## Ag1 Cu4 Sm1 [F4̄3m, #216]
DFT (r2SCAN) results
closest Cu–Cu contact distance: 2.49 Å
closest Cu–Ag contact distance: 2.96 Å
closest Sm–Cu contact distance: 2.96 Å